First-principles data

VTa$_{2}$N$_{3}$ in P3, Ti$_{\mathrm{Ta}}$ center (site 2 of 4), 25% Ti-doped
functional: DFT (r2SCAN)
average DOS within approximately ±0.4 eV of the Fermi level: 0.169 states/eV per atom

Hf$_{3}$CN$_{2}$ in P2$_{1}$/m
functional: DFT (PBEsol)
average DOS within approximately ±0.4 eV of the Fermi level: 0.254 states/eV per atom